Task: estimate the LAK result for CaTiSeO6 (space group P-31m).
Answer: net magnetization 0.06 μ_B/atom

Q: What does DFT-HSE06 give for the Fe-Pt-Zn compound Fe2Pt5Zn (space group No. 139) (lattice fixed to that of Fe2Ni5Zn)?
A: The net magnetization is 0.82 μ_B/atom.

Task: estimate the DD-r²SCANH result for Cl2CrF (space group No. 71) ((001) plane strained biaxially by +2%).
Answer: net magnetization 0.75 μ_B/atom

Q: What does MS-PBEl give for VMo2S4 (vanadium molybdenum sulfide) (space group No. 12)?
A: The net magnetization is 0.39 μ_B/atom.

Q: What does DFT-HSE06 give for cubic B7BrMn3O13 boracite (spin-parallel state)?
A: The net magnetization is 0.62 μ_B/atom.

Task: estimate the vdW-DF2 result for spinel GeNi2O4 (-1.5% axial strain in the [110] direction).
Answer: net magnetization 0.57 μ_B/atom

Task: estimate the DFT-PBEsol result for Fe2WCSn (space group P4/mmm) (+1% biaxial strain in the (001) plane).
Answer: net magnetization 0.71 μ_B/atom

Q: What does DFT-HSE06 give for Fe2CuAlC (iron copper aluminum carbide) (space group No. 123)?
A: The net magnetization is 0.97 μ_B/atom.